{"formula": "rutile TiO2", "sg": "P42/mnm", "case": "vacancy of O, charge 0, spin 1, about C1 symmetry, nucleus: Ti with 6 O at 1.98 to 2.05 Å, 7.52 Å from the atom with the most spin", "xc": "r2SCAN on HSE06 geometries", "spin density integrated over the atom's Voronoi cell [electrons]": 0.498}
{"formula": "amorphous In-Ga oxide (In:Ga = 2:1)", "case": "In atom (bonded to 6 O at 2.14 to 2.35 Å), defect-free, quenched sample 8", "xc": "LAK on r2SCAN geometries", "remark": "such values missed their lab check, which had only other elements; a learned potential made the glass; the sign means little, as η is near 1", "C_Q(¹¹⁵In) [MHz]": 175}